Computed values

formula; symmetry; case; theory; remark; result
Ga3As2Sb; P3m1; on the lattice of In3As2Sb; DFT (PBEsol); -; bulk modulus 19 GPa
B1 ScS; -; (111) plane strained biaxially by +1.5%; PET-OMat-S (machine-learned potential); -; "energy relative to the unstrained cell 2.549 meV/atom; mean in-plane stress, positive in tension 1.562 GPa"
Zn2HfSnN4; Pc; -; PET-OMat-S (machine-learned potential); -; volume 13.8 Å³/atom
Mg2TiSiO6; R-3; R-3-ordered, unlike-pair fraction 100%; r2SCAN meta-GGA; doubtful; mean electron effective mass 2.29 m_e
α-Ti; P6_3/mmc; -; r2SCAN meta-GGA; doubtful; mean Fermi velocity 2.945 10⁵ m/s
Hf3CN2; C2/m; C2/m-ordered, unlike-pair fraction 50%; AM05; -; density of states within about 0.4 eV of the Fermi level 0.255 states/eV per atom
Pr2TiAlO6; R-3; -1% strain applied along the [0001] axis; DFT (PBE); -; net magnetic moment 0.50 μB/atom
CuSn2ZnO4; I4mm; -; MACE-MPA-0 (machine-learned potential); doubtful: it includes the strain energy of another functional's geometry; formation energy -1.09 eV/atom